First-principles data

With r2SCAN, we obtain for ScPt5Sb (P4/mmm) a V<sub>zz</sub>(Sc) of -0.53 ×10²¹ V/m², a scandium electric field gradient (EFG) asymmetry parameter of 0.00, an unsigned quadrupole coupling constant (QCC) of Sc of 2.81 MHz, a highest NQR transition frequency for Sc of 0.601 MHz, a V<sub>zz</sub>(Sb) of -0.77 ×10²¹ V/m² and an antimony electric field gradient (EFG) asymmetry parameter of 0.00.